[r²SCAN] BaSi7P10 in P1: frequency of the most intense IR-active phonon = 503 cm-1, integrated IR intensity (strongest peak) = 1029 km/mol, sum of IR intensities = 7073 km/mol, max. polar LO freq. = 535 cm-1
[PBEsol+U] MnFeTi2O6 in No. 1: frequency of the most intense IR-active phonon = 518 cm-1, integrated IR intensity (strongest peak) = 1828 km/mol, sum of IR intensities = 12335 km/mol, max. polar LO freq. = 739 cm-1
[r²SCAN] Mg3BN3 in No. 123: frequency of the most intense IR-active phonon = 284 cm-1, integrated IR intensity (strongest peak) = 1542 km/mol, sum of IR intensities = 5809 km/mol, max. polar LO freq. = 1835 cm-1
[r2SCAN+U and HSE06] InSnMoO6 in No. 102: frequency of the most intense IR-active phonon = 385 cm-1, integrated IR intensity (strongest peak) = 3377 km/mol, sum of IR intensities = 11411 km/mol, max. polar LO freq. = 770 cm-1
[r2SCAN+rVV10 and r2SCAN] Ce(IO3)4 in No. 86: frequency of the most intense IR-active phonon = 673 cm-1, integrated IR intensity (strongest peak) = 3994 km/mol, sum of IR intensities = 13813 km/mol, max. polar LO freq. = 830 cm-1
[PBEsol+U] Eu(ClO4)3 in No. 176: frequency of the most intense IR-active phonon = 1012 cm-1, integrated IR intensity (strongest peak) = 3651 km/mol, sum of IR intensities = 9836 km/mol, max. polar LO freq. = 1275 cm-1
[r²SCAN] SrGaGeH in No. 156: frequency of the most intense IR-active phonon = 843 cm-1, integrated IR intensity (strongest peak) = 3758 km/mol, sum of IR intensities = 7764 km/mol, max. polar LO freq. = 1292 cm-1
[r2SCAN+rVV10 and r2SCAN] Ba2HfSe3S in Immm: frequency of the most intense IR-active phonon = 344 cm-1, integrated IR intensity (strongest peak) = 1295 km/mol, sum of IR intensities = 3752 km/mol, max. polar LO freq. = 411 cm-1
[r2SCAN+U and HSE06] CrZrTaO6 in No. 102: frequency of the most intense IR-active phonon = 532 cm-1, integrated IR intensity (strongest peak) = 2299 km/mol, sum of IR intensities = 12959 km/mol, max. polar LO freq. = 803 cm-1
[r2SCAN+rVV10 and r2SCAN] DySI in No. 59: frequency of the most intense IR-active phonon = 247 cm-1, integrated IR intensity (strongest peak) = 488 km/mol, sum of IR intensities = 923 km/mol, max. polar LO freq. = 337 cm-1
[r2SCAN+U and HSE06] FeS2O6 in No. 2: frequency of the most intense IR-active phonon = 1193 cm-1, integrated IR intensity (strongest peak) = 1122 km/mol, sum of IR intensities = 5644 km/mol, max. polar LO freq. = 1282 cm-1
[r2SCAN+U and HSE06] CoO in No. 166: frequency of the most intense IR-active phonon = 371 cm-1, integrated IR intensity (strongest peak) = 753 km/mol, sum of IR intensities = 1183 km/mol, max. polar LO freq. = 581 cm-1; vs lab value: CoO (rock-salt, Fm-3m): zone-centre LO phonon 552 cm⁻¹ (298 K, IR reflectance)
[r²SCAN] LaF3 in Pmmn: frequency of the most intense IR-active phonon = 173 cm-1, integrated IR intensity (strongest peak) = 459 km/mol, sum of IR intensities = 1308 km/mol, max. polar LO freq. = 477 cm-1
[r²SCAN] MgB7 in No. 74: frequency of the most intense IR-active phonon = 991 cm-1, integrated IR intensity (strongest peak) = 281 km/mol, sum of IR intensities = 1632 km/mol, max. polar LO freq. = 1010 cm-1
[r²SCAN] KCuZrSe3 in No. 63: frequency of the most intense IR-active phonon = 87 cm-1, integrated IR intensity (strongest peak) = 611 km/mol, sum of IR intensities = 2565 km/mol, max. polar LO freq. = 249 cm-1
[r²SCAN] ScAsO3 in No. 160: frequency of the most intense IR-active phonon = 566 cm-1, integrated IR intensity (strongest peak) = 2344 km/mol, sum of IR intensities = 4440 km/mol, max. polar LO freq. = 765 cm-1